Crystal  Case  Theory  Remark  Equilibrium defect charge at E_F − E_V = 0, referenced to the 4H-SiC valence band [e]  Thermodynamically stable charge state with the Fermi level at the 4H-SiC CBM [e]
C dangling bond (backed by three Si, a C adatom over a second-layer C) with added F near the interface of nitrided SiO2 on the polar faces of 4H-SiC  d = 0.4 Å into nitrided a-SiO2, interface 1 (4H-SiC Si face, (0001))  HISS  one site in one model; shallow levels aren't counted; a lower structure may be missing  2  0.00